Simulation summary

Mo3Fe (Cmmm)
functional: r2SCAN+SOC
orbital moment of Fe for a-axis magnetisation: 0.072 μB